Calculated properties

TaBr4* → TaBr3* + Br* on the Si-terminated TaSi2(10-12) surface by harmonic transition-state theory on rev-vdW-DF2 (remark: this method missed its lab check on barriers) → decadic logarithm of the forward rate coefficient in s⁻¹ at 200 °C 12.0, decadic logarithm of the forward rate coefficient in s⁻¹ at 300 °C 12.0, decadic logarithm of the forward rate coefficient in s⁻¹ at 400 °C 12.1
TiHF(ads) → TiH(ads) + F(ads) on TiN(100) with mixed N/Ti termination by harmonic transition-state theory on optB88-vdW//rev-vdW-DF2 (remark: the same calculation in rev-vdW-DF2 missed its lab check on barriers) → decadic logarithm of the forward rate coefficient in s⁻¹ at 200 °C -4.9, decadic logarithm of the forward rate coefficient in s⁻¹ at 300 °C -1.8, decadic logarithm of the forward rate coefficient in s⁻¹ at 400 °C 0.3, log10(k_rev/s⁻¹) at 300 °C, per site at unit coverages 10.6
elementary step Al(CH3CH(CH2)CH3)3F* + RuF4* → Al(CH3CH(CH2)CH3)2F* + Ru(CH3CH(CH2)CH3)F4* on the Al termination of RuAl(100) by harmonic transition-state theory on RPBE//rev-vdW-DF2 (remark: the barrier may be too low, as DFT didn't follow the whole path) → base-10 logarithm of the per-site forward rate constant in s⁻¹ at 200 °C and unit coverages -1.2, base-10 logarithm of the per-site forward rate constant in s⁻¹ at 300 °C and unit coverages 1.1, base-10 logarithm of the per-site forward rate constant in s⁻¹ at 400 °C and unit coverages 2.8, log10(k_rev/s⁻¹) at 300 °C, per site at unit coverages 1.3
CH2NH(ads) → CHNH(ads) + H(ads) on Al3Sc(111) with mixed Al/Sc termination by harmonic transition-state theory on rev-vdW-DF2 (remark: this method missed its lab check on barriers) → decadic logarithm of the forward rate coefficient in s⁻¹ at 200 °C 7.2, decadic logarithm of the forward rate coefficient in s⁻¹ at 300 °C 8.2, decadic logarithm of the forward rate coefficient in s⁻¹ at 400 °C 8.9, log10(k_rev/s⁻¹) at 300 °C, per site at unit coverages 8.4, common logarithm of the reaction probability per molecule striking the surface from the gas at 300 °C 0.0
the reaction Si2* → 2 Si* on Si-terminated NbSi2(10-12) by harmonic transition-state theory on RPBE//rev-vdW-DF2 (remark: the saddle has no imaginary mode on a rigid slab) → decadic logarithm of the forward rate coefficient in s⁻¹ at 200 °C 7.4, decadic logarithm of the forward rate coefficient in s⁻¹ at 300 °C 8.3, decadic logarithm of the forward rate coefficient in s⁻¹ at 400 °C 9.0, log10(k_rev/s⁻¹) at 300 °C, per site at unit coverages 10.6
elementary step SiHCH3(ad) → CH3(ad) + SiH(ad) on TiSi(210) terminated by Si atoms (axis order b < c < a) by harmonic transition-state theory on rev-vdW-DF2 (remark: this method missed its lab check on barriers) → decadic logarithm of the forward rate coefficient in s⁻¹ at 200 °C 0.2, decadic logarithm of the forward rate coefficient in s⁻¹ at 300 °C 2.4, decadic logarithm of the forward rate coefficient in s⁻¹ at 400 °C 4.0, log10(k_rev/s⁻¹) at 300 °C, per site at unit coverages 8.8
Si2* dissociation to 2 Si* on Mo(321) by harmonic transition-state theory on RPBE//rev-vdW-DF2 (remark: an adsorbate's atoms are at most weakly bonded to each other) → decadic logarithm of the forward rate coefficient in s⁻¹ at 200 °C 8.8, decadic logarithm of the forward rate coefficient in s⁻¹ at 300 °C 9.5, decadic logarithm of the forward rate coefficient in s⁻¹ at 400 °C 9.9
CHCHCHCHCO* + O* -> CCHCHCHCO* + OH* on Co (0001) by harmonic transition-state theory on r2SCAN+rVV10//rev-vdW-DF2 (remark: the same calculation in rev-vdW-DF2 missed its lab check on barriers) → base-10 logarithm of the per-site forward rate constant in s⁻¹ at 200 °C and unit coverages 3.0, base-10 logarithm of the per-site forward rate constant in s⁻¹ at 300 °C and unit coverages 4.8, base-10 logarithm of the per-site forward rate constant in s⁻¹ at 400 °C and unit coverages 6.1
dissociation of adsorbed Co(PF3)2 into adsorbed Co(PF3) and PF3 on the Si-terminated CoSi2(111) surface by harmonic transition-state theory on r2SCAN+rVV10//rev-vdW-DF2 (remark: the same calculation in rev-vdW-DF2 missed its lab check on barriers) → decadic logarithm of the forward rate coefficient in s⁻¹ at 200 °C 3.5, decadic logarithm of the forward rate coefficient in s⁻¹ at 300 °C 5.1, decadic logarithm of the forward rate coefficient in s⁻¹ at 400 °C 6.3, log10(k_rev/s⁻¹) at 300 °C, per site at unit coverages -1.9
the reaction CCC* → C2* + C* on Al/Rh-terminated RhAl(110) by harmonic transition-state theory on rev-vdW-DF2 (remark: this method missed its lab check on barriers) → decadic logarithm of the forward rate coefficient in s⁻¹ at 200 °C -1.7, decadic logarithm of the forward rate coefficient in s⁻¹ at 300 °C 1.0, decadic logarithm of the forward rate coefficient in s⁻¹ at 400 °C 2.8, log10(k_rev/s⁻¹) at 300 °C, per site at unit coverages 1.5
surface reaction CHCHCO_ads → CCHCO_ads + H_ads on single-crystal Rh(111) by harmonic transition-state theory on rev-vdW-DF2 (remark: this method missed its lab check on barriers) → decadic logarithm of the forward rate coefficient in s⁻¹ at 200 °C 8.8, decadic logarithm of the forward rate coefficient in s⁻¹ at 300 °C 9.6, decadic logarithm of the forward rate coefficient in s⁻¹ at 400 °C 10.1, log10(k_rev/s⁻¹) at 300 °C, per site at unit coverages 8.4
elementary step CH2NH2* → CH2* + NH2* on Si-terminated IrSi(011) (b < a < c setting) by harmonic transition-state theory on r2SCAN+rVV10//rev-vdW-DF2 (remark: the same calculation in rev-vdW-DF2 missed its lab check on barriers) → decadic logarithm of the forward rate coefficient in s⁻¹ at 200 °C 6.2, decadic logarithm of the forward rate coefficient in s⁻¹ at 300 °C 7.5, decadic logarithm of the forward rate coefficient in s⁻¹ at 400 °C 8.4, log10(k_rev/s⁻¹) at 300 °C, per site at unit coverages 0.5
the reaction SiI2OCH(CH3)2* → SiIOCH(CH3)2* + I* on Si-terminated C54-TiSi2(111) by harmonic transition-state theory on RPBE//rev-vdW-DF2 → decadic logarithm of the forward rate coefficient in s⁻¹ at 200 °C 13.0, decadic logarithm of the forward rate coefficient in s⁻¹ at 300 °C 13.1, decadic logarithm of the forward rate coefficient in s⁻¹ at 400 °C 13.1, log10(k_rev/s⁻¹) at 300 °C, per site at unit coverages 10.4
the reaction Pt(CH3)2(cod)* → Pt(CH3)(cod)* + CH3* on Si-terminated PtSi(011) (axes b < a < c), cod: 1,5-cyclooctadiene by harmonic transition-state theory on RPBE//rev-vdW-DF2 (remark: it probably has a faster way to split; DFT didn't follow the whole path) → decadic logarithm of the forward rate coefficient in s⁻¹ at 200 °C 8.1, decadic logarithm of the forward rate coefficient in s⁻¹ at 300 °C 8.9, decadic logarithm of the forward rate coefficient in s⁻¹ at 400 °C 9.5, log10(k_rev/s⁻¹) at 300 °C, per site at unit coverages -5.4, common logarithm of the reaction probability per molecule striking the surface from the gas at 300 °C -8.1
BHN(C(CH3)(NCH3))(CH3)* → BN(C(CH3)(NCH3))(CH3)* + H* on the Ru(0001) surface by harmonic transition-state theory on rev-vdW-DF2 (remark: this method missed its lab check on barriers) → decadic logarithm of the forward rate coefficient in s⁻¹ at 200 °C 11.5, decadic logarithm of the forward rate coefficient in s⁻¹ at 300 °C 11.9, decadic logarithm of the forward rate coefficient in s⁻¹ at 400 °C 12.2, log10(k_rev/s⁻¹) at 300 °C, per site at unit coverages 10.3
reaction Ru(tmm)(CO)3* → Ru(CH2C(CH)CH2)(CO)3* + H* on Ru/Si-terminated CsCl-type RuSi(110), tmm: trimethylenemethane by harmonic transition-state theory on r2SCAN+rVV10//rev-vdW-DF2 (remark: the same calculation in rev-vdW-DF2 missed its lab check on barriers; the barrier may be too low, as DFT didn't follow the whole path) → decadic logarithm of the forward rate coefficient in s⁻¹ at 200 °C 3.9, decadic logarithm of the forward rate coefficient in s⁻¹ at 300 °C 5.4, decadic logarithm of the forward rate coefficient in s⁻¹ at 400 °C 6.5, log10(k_rev/s⁻¹) at 300 °C, per site at unit coverages -6.6, common logarithm of the reaction probability per molecule striking the surface from the gas at 300 °C -6.1